[GGA-PBEsol] GaBF4 (I-42m) (remark: without LO-TO splitting): highest Γ-point phonon frequency = 1007 cm^-1
[GGA-PBEsol] orthorhombic SrYCuS3 (Cmcm, orthorhombic) (remark: without LO-TO splitting): highest Γ-point phonon frequency = 304 cm^-1